Simulation summary

## trigonal BaSr2Ti3O9 (space group P-3m1)
rigid-ion Morse (force field) results
bulk modulus B: 166 GPa

## hexagonal MnCo (space group P-6m2)
WC results
density of states within about 0.2 eV of the Fermi energy: 1.291 states/eV per atom
mean magnitude of the group velocity on the Fermi surface: 3.166 10⁵ m/s

## trigonal YAl2Si2 (space group P-3m1), (11-20) surface plane, film thickness 10.4 Å
RPBE results
density of states at the Fermi level: 0.288 states/eV per atom

## MoP (space group P-6m2), (11-20) surface, 8.0 Å film
DFT-PBEsol results
surface energy γ: 2.7 J/m²

## rhombohedral TiNiSi4 (space group R-3m), Al(Ni), site fraction 1/4
DFT-PBEsol results
substitution energy E_sub: 3.3 eV

## trigonal MgCdZn2O4 (space group P3m1), Ni(Zn) (site 1 of 2), site fraction 1/8
DFT-PBEsol results
net μ_spin per cell: 2.063 Bohr magnetons
highest spin moment of any atom: 1.548 Bohr magnetons

## tetragonal Tl2FeGeTe4 (space group I-42m), (100) surface plane, film thickness 4.1 Å
DFT-PBEsol results
surface energy γ: 0.2 J/m²

## BiSbTe3, neutral Te-on-Bi antisite in a sheet, 20-atom cell
DFT (LDA) results
WF: 4.8 eV

## rhombohedral BiRuO3 (space group R3c)
r²SCAN+rVV10 results
density of states within about 0.4 eV of the Fermi energy: 0.660 states/eV per atom

## tetragonal W2MoSi6 (space group I4/mmm)
PET-OMat-S (machine-learned potential) results
GH: 161.2 GPa
aggregate Young's modulus Y (VRH): 385.6 GPa
C11: 374.4 GPa
C12: 139.7 GPa
C13: 100.7 GPa
C33: 475.5 GPa

## orthorhombic BaSrSi4 (space group C2221)
DFT-r2SCAN results
unit-cell edge length a: 9.356 Å
lattice parameter b: 9.433 Å
lattice constant c: 6.637 Å
mass density: 3.824 g/cc
mean nearest-neighbour (NN) spacing: 2.709 Å
minimum interatomic distance: 2.400 Å

## orthorhombic PtNiGeSi (space group Pmn21), (100) surface plane, film thickness 7.0 Å
PET-OMat-S (machine-learned potential) results
surface energy γ: 1.3 J/m²

## Hf2ZrS6 (space group C2/m)
RPBE results
remark: doubtful
CBM effective mass: 0.59 m_e

## Zn3SiGe2S9, 2D sheet
DFT-PBEsol results
density of states within about 0.4 eV of the Fermi energy: 0.244 states/eV per atom

## C15 CaIr2, Ni(Ir), site fraction 1/16
revPBE results
remark: doubtful: it includes the strain energy of another functional's geometry
substitution energy E_sub: 0.1 eV

## trigonal Zn2PI (space group P3m1), (11-20) surface plane, film thickness 4.0 Å
DFT-PBEsol results
surface energy γ: 0.3 J/m²

## YInGaAlN4 (space group Cm)
DFT-r2SCAN results
average volume per atom: 14 Å³ per atom

## α-Si3N4, C(N) (site 3 of 4), site fraction 1/16
DFT-PBE results
unit-cell edge length a: 7.821 Å
lattice constant c: 5.690 Å
⟨d⟩ from the doped site to its 3 NNs: 1.815 Å
ΔV_atom/V_atom: 1.319 %

## trigonal InGa2Sb3 (space group P3m1), V(Sb)^{0} (next to 1 Ga and 3 In), supercell of 24 atoms
DFT-PBE results
remark: doubtful: the moment doesn't fit the electron count, so bands are partly filled on this k-mesh
net μ_spin per cell: 0.661 Bohr magnetons
highest spin moment of any atom: 0.037 Bohr magnetons

## LaY (space group R3m), (11-20) surface, 3.7 Å film
DFT-PBE results
WF: 2.7 eV

## RuPdGe2 (space group Pmn21), (010) surface, 11.6 Å film
DFT-PBE results
surface energy γ: 1.9 J/m²

## CoFe (space group Cmmm)
DFT-PBEsol results
unit-cell edge length a: 2.789 Å
lattice parameter b: 3.998 Å
lattice constant c: 3.957 Å
mass density: 8.640 g/cc
mean nearest-neighbour (NN) spacing: 2.420 Å
minimum interatomic distance: 2.420 Å
experiment: CoFe (wairauite, Pm-3m): density 8.2 g/cm³

## Nb, substitutional vanadium, site fraction 1/32
rev-vdW-DF2 results
density of states within about 0.4 eV of the Fermi energy: 1.414 states/eV per atom

## HfTi3Si4 (space group Pm), neutral Si vacancy (site 3 of 4), 32-atom cell
DFT-PBEsol results
density of states within about 0.4 eV of the Fermi energy: 0.532 states/eV per atom